Computed values

| Compound | Space group | System | Method | Remark | Electron affinity [eV] | measured |
|---|---|---|---|---|---|---|
| Ge4 S1 Se3 | Cmc2₁ | 2D sheet, 1 layer thick | r²SCAN+rVV10 | doubtful: it relaxed to a cell whose proportions differ from the given one's by over 8% | 3.38 | - |
| Al2PAs | Pca21 | (100) surface, 3.4 Å film | SCAN | - | 3.73 | - |
| As1 H1 Sr1 | P2₁/m | (110) face, 15.8 Å thin film | DFT (PBEsol) | - | 3.04 | - |
| Cd1 In1 Li1 Se3 | Cm | (010) face, 4.2 Å thin film | hybrid DFT (HSE06) | - | 3.48 | - |
| GeP | P-3m1 | sheet, 2 layers | TASK | - | 4.21 | - |
| Bi3 In1 S6 | P2₁/m | (010) face, 6.0 Å thin film | DFT (LDA) | - | 4.48 | - |
| Al1 In1 Te2 | R3m | (11-20) face, 10.1 Å thin film | r²SCAN+SOC | - | 4.35 | - |
| brannerite UTi₂O₆ | - | (010) face, 7.5 Å thin film | DFT (r2SCAN) | - | 3.53 | - |
| Cs1 Se2 V1 | C2/c | (001) face, 8.0 Å thin film | r²SCAN+rVV10 | - | 3.80 | - |
| As1 Br6 K1 Li2 | R-3 | (11-20) face, 13.4 Å thin film | hybrid DFT (HSE06) | - | 3.69 | - |
| Ge2 Sb2 Se1 Te4 | Cm | (010) face, 8.9 Å thin film | HSEsol | - | 4.57 | - |
| I1 Na2 O6 Sc1 | R-3 | (11-20) face, 8.2 Å thin film | r²SCAN+D3(BJ) | - | 5.33 | - |
| Cd4 Na1 P3 | R-3m | (11-20) face, 8.6 Å thin film | hybrid DFT (HSE06) | - | 3.86 | - |
| I2 O2 Sr2 Zn1 | - | 2D sheet | MS-PBEl | - | 3.36 | - |
| As1 P3 | - | 2D sheet | DFT (PBEsol) | doubtful | 4.05 | - |
| Ga1 In1 S2 | Cm | 2D sheet, 3 ML | DFT (LDA) | doubtful | 4.01 | - |
| Br6 Cd1 V2 | - | 2D sheet | vdW-DF-cx | - | 3.32 | - |
| tin dioxide (SnO₂) | P-3m1 | 2D sheet, 1 layer thick | HSE06@PBE | - | 5.24 | SnO2 (P42/mnm): electron affinity 4.8 eV |
| Ag2 Hg1 S3 Se1 Si1 | Cm | (010) face, 7.9 Å thin film | DFT (r2SCAN) | - | 4.38 | - |
| Ba1 N4 W1 Zr1 | P2₁/m | (100) face, 10.9 Å thin film | DFT (PBEsol) | - | 3.30 | - |
| Cd1 Pb3 S2 Se2 | R-3m | (11-20) face, 10.4 Å thin film | DFT (PBEsol) | - | 4.17 | - |
| Au1 O1 | P2₁/c | (110) face, 7.8 Å thin film | HISS | - | 6.45 | - |
| Al2SiSe | I-42d | (110) surface, 10.1 Å film | DFT (LDA) | - | 4.71 | - |
| F6 Fe1 Fr3 | Fm-3m | (110) face, 13.5 Å thin film | sX-LDA | - | 1.77 | - |